DFT results

Compound & Symmetry & Case & Theory & Remark & E_surf [J/m^2] \\
\hline
In₂AgNaTe₄ (1 0 0) surface & I4̄2m, no. 121 & film thickness 16.0 Å & HISS & doubtful: it includes the strain energy of another functional's geometry & 0.54 \\
L12 Pt₃Ti (3 1 1) surface & - & film thickness 5.9 Å & hybrid DFT (HSE06) & doubtful: it includes the strain energy of another functional's geometry & 2.35 \\
MoTi₅C₆ (0 1 0) surface & C2/m, no. 12 & film thickness 13.7 Å & DFT (r2SCAN) & - & 3.58 \\
Pd8Ga2Ge & Immm & (010) surface, 10.5 Å film & PET-OMAD-S (machine-learned potential) & - & 1.47 \\
ZnIn2GeN4 & I-42m & (100) surface, 11.9 Å film & DFT (r2SCAN) & - & 2.54 \\
Mo₄W₅ (1 0 0) surface & C2/m, no. 12 & film thickness 14.1 Å & hybrid DFT (HSE06) & doubtful: it includes the strain energy of another functional's geometry & 4.38 \\
barium cobaltite (1 0 0) surface & Cmcm, no. 63 & film thickness 8.5 Å & PET-OMat-S (machine-learned potential) & - & 0.54 \\
RhEuSi₃ (1 0 0) surface & I4mm, no. 107 & film thickness 8.3 Å & DFT (r2SCAN) & doubtful: it includes the strain energy of another functional's geometry & 1.18 \\
RhCa₈ (1 1 1) surface & Fm3̄m, no. 225 & film thickness 19.1 Å & r2SCAN+SOC & - & 0.42 \\
Cu2V2O7 & Fdd2 & (010) surface, 5.1 Å film & WC & not the ground state; doubtful: it includes the strain energy of another functional's geometry & 0.52 \\
CoCrB (1 1 0) surface & Fmmm, no. 69 & film thickness 5.3 Å & DFT (r2SCAN) & doubtful & 2.80 \\
ZnPtHf (1 0 0) surface & Cmcm, no. 63 & film thickness 8.6 Å & DFT (r2SCAN) & - & 2.02 \\
Y4BiTe3 & I4/mmm & (100) surface, 9.2 Å film & HSE12s & doubtful: it includes the strain energy of another functional's geometry & 0.41 \\
Pt₂B (0 1 0) surface & Fddd, no. 70 & film thickness 10.7 Å & hybrid DFT (HSE06) & doubtful: it includes the strain energy of another functional's geometry & 1.50 \\
Zn₅Pd₆Y (0 1 0) surface & Cmmm, no. 65 & film thickness 18.5 Å & PET-MAD-S 1.6 (machine-learned potential) & - & 1.36 \\
Ga₃NiIr₂Ti₃ (101̄0) surface & P6̄2m, no. 189 & film thickness 12.3 Å & MACE-MPA-0 (machine-learned potential) & - & 2.12 \\